Simulation summary

Task: estimate the r2SCAN meta-GGA result for Ti2NbP (Pnma).
Answer: first-neighbor distance r(Ti–P) 2.48 angstrom and first-neighbor distance r(Nb–P) 2.59 angstrom

Q: What does r2SCAN meta-GGA give for hexagonal Rh2Sn3Ti3 (No. 189)?
A: The first-neighbor distance r(Ti–Rh) is 2.75 angstrom and the first-neighbor distance r(Rh–Sn) is 2.78 angstrom.

Task: estimate the r2SCAN+rVV10 result for monoclinic AsInNa (No. 12).
Answer: first-neighbor distance r(In–As) 2.69 angstrom and first-neighbor distance r(Na–As) 2.96 angstrom

Q: What does r2SCAN meta-GGA give for tetragonal CoCuPd2 (No. 123)?
A: The first-neighbor distance r(Co–Pd) is 2.62 angstrom and the first-neighbor distance r(Pd–Cu) is 2.64 angstrom.

Task: estimate the r2SCAN meta-GGA result for orthorhombic K2Nd(NO3)5·2H2O (No. 43).
Answer: first-neighbor distance r(H–O) 0.97 angstrom, first-neighbor distance r(N–O) 1.22 angstrom, first-neighbor distance r(Nd–O) 2.57 angstrom and first-neighbor distance r(K–O) 2.73 angstrom

Q: What does r2SCAN meta-GGA give for monoclinic As4Ni4Ti2Zr (No. 6)?
A: The first-neighbor distance r(Ni–As) is 2.30 angstrom, the first-neighbor distance r(Zr–As) is 2.60 angstrom and the first-neighbor distance r(Ti–As) is 2.62 angstrom.

Q: What does r2SCAN+rVV10 give for monoclinic Ba6Cl3GeS2 (No. 12)?
A: The first-neighbor distance r(Ba–S) is 3.16 angstrom, the first-neighbor distance r(Ba–Ge) is 3.18 angstrom and the first-neighbor distance r(Ba–Cl) is 3.29 angstrom.

Task: estimate the r2SCAN+rVV10 result for monoclinic As2CsLiSn (No. 12).
Answer: first-neighbor distance r(Li–As) 2.54 angstrom, first-neighbor distance r(Sn–As) 2.61 angstrom and first-neighbor distance r(Cs–As) 3.63 angstrom